Computed values

When aqueous [Cr(C3H3O4)(H2O)4]²⁺ (octahedral, quartet, ligand bound by 2 carboxyl O, protonated at carboxyl O; ligand, in any protonation state: malonate) is calculated with ωB97M-V/SMD//B3LYP-D4 with no outer waters, the smallest Cr–O_carboxyl WBI is 0.38, the highest Cr–O(carboxyl) Wiberg bond order is 0.52, the lowest Wiberg index between chromium and an aqua ligand is 0.31 and the maximum chromium–water bond order (Wiberg) is 0.35.